Simulation summary

According to HSE06-D3(BJ) on r2SCAN+rVV10 geometries, an isolated H2 molecule on free-standing monolayer 1H-MoSe2 with one missing Se atom in the upper face (dissociated, with chemical bonding to the sheet) (remark: one such state, which may not be the lowest) has a magnetic moment from the integrated net spin density of 2 μB, a largest counter-aligned local moment, magnitude within its PAW sphere of 0.14 μB, a largest per-atom magnetic moment, absolute size within its PAW sphere of 0.84 μB and a theoretical zone-center energy gap in a periodic sheet of 80 atoms of 1.37 eV.

At the RPBE-D3(0) on r2SCAN+rVV10 geometries level, one F atom on free-standing graphene with a divacancy whose 4 rim atoms are replaced by O (TS geometry for crossing the membrane) (remark: the spin state depends on the k-mesh) shows a magnetic moment from the integrated net spin density of 0.35 μB.